Calculated properties

Within WC, cubic Mg3NH3 (space group #221) is found to have a hole effective mass m_h* harmonically averaged over directions of 1.319 m_e.
Within PBE, trigonal ordered Ga0.5Al0.5P (space group #156) (uniaxial strain ∥ [0001]: +1.6%) is found to have a hole effective mass m_h* harmonically averaged over directions of 0.304 m_e.
LiBi2NbO6 (space group Pm) (+3% biaxial strain in the (010) plane, other dimensions held) was studied in PBE, where its hole effective mass m_h* harmonically averaged over directions equals 2.817 m_e.
Within PBE, rutile GeO2 (space group P42/mnm) (+1% uniaxial strain along [001]) is found to have a hole effective mass m_h* harmonically averaged over directions of 1.402 m_e, an E(ε) − E(0) of 1.108 meV per atom and an applied uniaxial stress (σ > 0 for tension) of 3.555 GPa.
Within WC, cubic rubidium bromide (RbBr) (space group #225) (in the unit cell of KBr) is found to have a hole effective mass m_h* harmonically averaged over directions of 1.126 m_e.
Within r2SCAN+rVV10, triclinic PbGe2Te2Se (space group #1) (remark: doubtful) is found to have a hole effective mass m_h* harmonically averaged over directions of 0.127 m_e.
Within LDA, trigonal In3Ga4AlS8 (space group #156) is found to have a hole effective mass m_h* harmonically averaged over directions of 0.337 m_e.
Within PBEsol, tetragonal ordered Hf0.25Zr0.75O2 (space group #121) (remark: doubtful) is found to have a hole effective mass m_h* harmonically averaged over directions of 1.496 m_e.
orthorhombic K2CuAs (space group #63) (under 1.5 GPa pressure) was studied in r2SCAN+D3(BJ), where its hole effective mass m_h* harmonically averaged over directions equals 2.035 m_e.
rhombohedral InGaAl2O6 (space group #146) (+2.4% biaxial (0001) strain at constant perpendicular cell length) was studied in PBE, where its hole effective mass m_h* harmonically averaged over directions equals 2.280 m_e, its E(ε) − E(0) equals 16.48 meV per atom and its mean biaxial stress (tension positive) equals 10.89 GPa.
orthorhombic bismuth antimonate (BiSbO4) (space group #65) (biaxial ε_∥ = -0.8%, (001) plane) was studied in r2SCAN+SOC, where its hole effective mass m_h* harmonically averaged over directions equals 0.684 m_e.
ferroelectric lithium tantalate (space group #161) (uniaxial strain ∥ [11-20]: -0.5%) was studied in PBEsol (remark: doubtful), where its hole effective mass m_h* harmonically averaged over directions equals 2.109 m_e.
Within r2SCAN, orthorhombic AlBAs2 (space group #24) is found to have a hole effective mass m_h* harmonically averaged over directions of 0.284 m_e.
2H-Si0.5Ge0.5 was studied in MS2, where its hole effective mass m_h* harmonically averaged over directions equals 0.217 m_e.
Within PBEsol, Sr2TiPbO6 (space group P4/mmm) is found to have a hole effective mass m_h* harmonically averaged over directions of 1.216 m_e.
orthorhombic HfSnGe2O8 (space group #35) (biaxial ε_∥ = +2.4%, (010) plane) was studied in PBEsol, where its hole effective mass m_h* harmonically averaged over directions equals 1.671 m_e, its E(ε) − E(0) equals 20.68 meV per atom and its mean biaxial stress (tension positive) equals 12.47 GPa.